DFT results

Calculations on V₈CrW₃ (#12) with MACE-MPA-0 (machine-learned potential) yield an E_form of -0.02 eV/atom.